DFT results

amorphous InGaZnO_x (In/Ga/Zn molar ratio 2/1/1), O atom (bonded to 1 In, 2 Ga and 1 Zn at 1.94 to 2.39 Å), defect-free, quenched sample 4 by r2SCAN (remark: such values missed their lab check; a learned potential made the glass) => ¹⁷O quadrupole coupling constant (C_Q) -1.44 MHz, electric-field-gradient (EFG) asymmetry η 0.50
the reaction Ru(cod)(CO)3* → Ru(cyclo[CCH2CH2CHCHCH2CH2CH])(CO)3* + H* on Ru(0001), cod: 1,5-cyclooctadiene by harmonic transition-state theory on r2SCAN+rVV10//rev-vdW-DF2 (remark: the same calculation in rev-vdW-DF2 missed its lab check on barriers) => log₁₀ of the surface reaction probability per collision from the gas phase at 300 °C 0.0
bromine-modified amorphous InGaZnO4 (bare starting surface, 6.0 substitutions/nm², each replacing one O with 2 Br), removal of one surface atom as InBr3(g), 1.16 nm² cell by HSE06//r2SCAN+rVV10 (remark: not checked against measurements; a rebuilt layer, which a real surface needn't reach; an upper bound; one patch of a glass that a learned potential made) => lowest removal energy found among the sites, with any ligands supplied by the surface 2.39 eV
amorphous TiO2 with 4.1 OH per nm², H2 adsorbed on a full inhibitor layer of bis(dimethylamino)dimethylsilane (bound by SiMe2(NMe2)2 + H* → SiC4H12N* + C2H7N; 2.0 per nm²), 1.46 nm² cell by rev-vdW-DF2//r2SCAN+rVV10 (remark: r2SCAN+rVV10 missed its lab check on layers' densities and losses; one patch of a glass that a learned potential made) => adsorption energy for molecular (undissociated) adsorption, negative if favorable -0.04 eV
CH3NCH2/Mo(110) by rev-vdW-DF2 (remark: this method missed its lab check on binding energies) => harmonic Gibbs free energy of adsorption at 10 Pa and 200 °C -1.35 eV, harmonic Gibbs free energy of adsorption at 10 Pa and 300 °C -1.08 eV, harmonic Gibbs free energy of adsorption at 10 Pa and 400 °C -0.81 eV
amorphous In-Ga-Zn oxide (In:Ga:Zn = 2:3:1), O atom (bonded to 1 In and 2 Ga; 3.00 Å from the defect) at interstitial H (charge -1; as H on metal; nearest metals Zn at 1.6 Å, Ga at 2.6 Å, Ga at 2.7 Å, Ga at 3.1 Å and Ga at 3.1 Å) by LAK on r2SCAN geometries (remark: such values missed their lab check; a learned potential made the glass; usually not the lowest form at this charge) => ¹⁷O quadrupole coupling constant (C_Q) 4.20 MHz
borophosphosilicate glass (Si28B6P4O75, B:P:Si = 3:2:14), reaction B-O + H2O → B-OH + H-O of one molecule with one B-O bond, at one 1.36 Å bond picked for a low transition state, with the attacked B bonded to 3 O, and the leaving O to 1 B and 1 Si at an angle of 160° to the bond by PBE0-D3(BJ) on r2SCAN+rVV10 geometries (remark: the same calculation in r2SCAN+rVV10 missed its lab check on reaction energies; the glass is a bond-switching model) => E(product) − E(empty glass) − E(free molecule) -0.64 eV
Ru atom inserted into amorphous HfO2, charge +3, Fermi level at mid-gap, mean over cells' lowest sites by r2SCAN (remark: not checked against measurements; a learned potential made the glass) => incorporation energy with respect to bulk Ru 3.32 eV, incorporation energy relative to an isolated Ru atom -2.95 eV